PET-OMAD-S (machine-learned potential) gives TaZrN2 (P-62m) a lowest optical phonon frequency at Γ (imaginary shown as negative) of 134.2 1/cm.

r2SCAN+D3(BJ) predicts that PtSn2S5Se (P3m1) has a lowest optical phonon frequency at Γ (imaginary shown as negative) of 21.73 1/cm.